Computed values

InCa [Pm-3m] | r2SCAN | reflectivity R(λ = 555 nm): 59 % | visible light transmittance of a film 10 nm thick: 39 % | absolute reflectance anisotropy between polarizations at 555 nm: 0 points | intermediate-to-maximum principal plasma frequency ratio: 1